Cs4(N3)3Br (space group P4_2/mmc, no. 131); HSE06; calculated direct band gap: 5.18 eV
paraelectric LiTaO3; HSE06; calculated direct band gap: 4.90 eV; theoretical density: 7.41 g/cm3; formation energy ΔEcp relative to the most competing phases: 15 meV/atom; vs expt.: LiTaO3 (R3c): smallest direct gap 4.9 eV (298 K), density 7.454 g/cm³
Rb2GeOS2 (space group C2/m); HSE06; calculated direct band gap: 4.14 eV
Rb2Si2O5 (space group C2/c); HSE06; calculated direct band gap: 5.93 eV
(HF)4(ClF) (space group I4, no. 79); HSE06; calculated direct band gap: 5.27 eV
Na3PO4 (space group I-42m, no. 121); HSE06; calculated direct band gap: 5.96 eV
GeS2 (space group I-42d, no. 122); HSE06; calculated direct band gap: 3.85 eV
K2Be2TeS4 (space group Cccm, no. 66); HSE06; calculated direct band gap: 2.50 eV
Li6NCl3 (space group R-3, no. 148); HSE06; calculated direct band gap: 3.84 eV
Na2Sr2Ti4VSi2O16(PO4) (space group C2, no. 5); r2SCAN; calculated direct band gap: 3.40 eV
Nb3SbS6 (space group Cm); HSE06; calculated direct band gap: 0.73 eV
LiZnPS4 (space group I-4); HSE06; calculated direct band gap: 3.98 eV
BeWN2 (space group R3m, no. 160); r²SCAN+rVV10; calculated direct band gap: 1.49 eV
galenobismutite (PbBi2S4); r²SCAN+rVV10; calculated direct band gap: 1.34 eV
Zr5F16 (space group P4/nnc, no. 126); r2SCAN; calculated direct band gap: 1.02 eV
HgScO2F (space group Pmmm, no. 47); HSE06; calculated direct band gap: 4.29 eV; theoretical density: 5.64 g/cm3; formation energy ΔEcp relative to the most competing phases: 48 meV/atom
RaNbO3F (space group Cmc2_1, no. 36); HSE06; calculated direct band gap: 5.64 eV
LiBaP (space group P-6m2, no. 187); HSE06; calculated direct band gap: 1.36 eV
Li2MgBr4 (space group Pmn21); r2SCAN; calculated direct band gap: 5.28 eV
KGe2H (space group P6_3mc, no. 186); HSE06; calculated direct band gap: 1.25 eV
CsCuS2 (space group Cmcm, no. 63); r²SCANh; calculated direct band gap: 1.70 eV; theoretical density: 3.28 g/cm3
Na3HS (space group Pm-3m, no. 221); HSE06; calculated direct band gap: 4.41 eV
MnSiP (space group Aea2, no. 41); HSE06; calculated direct band gap: 1.08 eV
CsLuTe2 (space group R-3m); HSE06; calculated direct band gap: 2.65 eV
PbInI5 (space group P4/n); r²SCAN+rVV10; calculated direct band gap: 2.03 eV
K2NaBP2 (space group R-3m); r²SCAN+rVV10; calculated direct band gap: 2.10 eV
HgCr2O4 (space group Fd-3m, no. 227); HSE06; calculated direct band gap: 3.13 eV; theoretical density: 7.52 g/cm3; vs expt.: density 7540 kg/m³, or 7.54 g/cm³ (cubic F)
Na4Al3Ge3O12I (space group P-43n, no. 218); HSE06; calculated direct band gap: 4.85 eV; calculated band-gap energy (incl. SOC): 4.56 eV
Ag2PbSiS4 (space group Ama2, no. 40); HSE06; calculated direct band gap: 2.26 eV
BaTa2O2Cl8 (space group P4nc, no. 104), no spin; r²SCAN+rVV10; calculated direct band gap: 3.42 eV
Na2HgI4 (space group P-4m2); HSE06; calculated direct band gap: 2.46 eV; theoretical density: 4.45 g/cm3; formation energy ΔEcp relative to the most competing phases: 26 meV/atom
Ca2AcAsO6 (space group R3); PBEsol; calculated direct band gap: 4.19 eV